First-principles data

Formula, Case, Theory, "Migration barrier for Mg by vacancies along the easiest path, by a learned potential [eV]"
chalcopyrite MgGeP2, "ion: Mg, by: vacancy, directions: 1", a learned potential (on structures that it relaxed and DFT didn't), 0.64